With PBEsol, we obtain for L10 iron platinum a self-consistent anisotropy field in PBEsol of 26.1 T, a self-consistent magnetic hardness κ in PBEsol of 3.07, a self-consistent bound on the energy product in PBEsol of 382 kJ/m³ and a magnetisation μ0M in PBEsol of 1.39 T.

With PBEsol, we obtain for Fe3Pd2Pt (Cmmm) a self-consistent anisotropy field in PBEsol of 5.60 T, a self-consistent magnetic hardness κ in PBEsol of 1.41, a self-consistent bound on the energy product in PBEsol of 393 kJ/m³ and a magnetisation μ0M in PBEsol of 1.41 T.